Computed values

| compound | symmetry | theory | result |
|---|---|---|---|
| In₅Ga₂ | P4/mbm, No. 127 | r2SCAN meta-GGA | formation energy from the elements 0.07 eV atom⁻¹ |
| Pd₄Ge | Cmmm, No. 65 | r2SCAN meta-GGA | lightness in the CIE L*a*b* color space 79; redness (a*) 0.00; color parameter b* 2; C* 2 |
| C₁₂H₁₁Br₂HgN₃O₂ | P1̄, No. 2 | r²SCAN+rVV10 | calculated energy gap 1.95 eV |
| Na3O(NO2) | I4cm | r2SCAN meta-GGA | hole effective mass in the ab plane 6.0 m_0; c-axis hole effective mass 7.7 m_0 |
| Rb₃AuS₂ | R3̄c, No. 167 | r²SCAN+rVV10 | ⟨q_Bader⟩(Rb) 0.79 e; ⟨q_Bader⟩(Au) -0.18 e; ⟨q_Bader⟩(S) -1.10 e |
| PdAu₆In | P6̄m2, No. 187 | r2SCAN meta-GGA | interband part of Im ε(ω) at a photon energy of 3 eV 8.3; interband part of Im ε(ω) at a photon energy of 5 eV 5.5 |
| SrMg | Pm3̄m, No. 221 | r2SCAN meta-GGA | electronic density of states at the Fermi level N(EF) 0.89 per eV per atom |
| SnTeS₄ | P2/m, No. 10 | r²SCAN+rVV10 | bulk elastic modulus 33 GPa |
| Ba₃InBi₃ | Cmce, No. 64 | r²SCAN+rVV10 | calculated min. direct gap (incl. SOC) 0.10 eV |
| LaNiPdAs₂ | P4/nmm, No. 129 | r2SCAN meta-GGA | shear elastic modulus 53.0 GPa; Young's modulus of elasticity 139 GPa; lateral contraction ratio ν 0.31; density 8.27 g cm⁻³; B 121 GPa; universal anisotropic index 0.16 |
| C14H22O4 | P21 | r²SCAN+rVV10 shifted to the HSE06 gap | long-wavelength index of refraction 1.60; optical permittivity ε_opt 2.57; refractive index n (λ = 589 nm) 1.62; long-wavelength refractive-index anisotropy 0.019; optical anisotropy Δn (589 nm) 0.020; Abbe number (νd) 77 |
| Ba₂SrNp₃N₈ | R3m, No. 160 | r2SCAN meta-GGA | electron DOS effective mass 4.0 m_0; effective density of states at the conduction band edge at 300 K 2e+20 cm⁻³; gap to the next-higher conduction band in the same spin channel 0.00 eV; spin splitting between the conduction band edges 0.16 eV; valence-band hole effective mass 11 m_0; effective hole mass for density of states calculations 14 m_0 |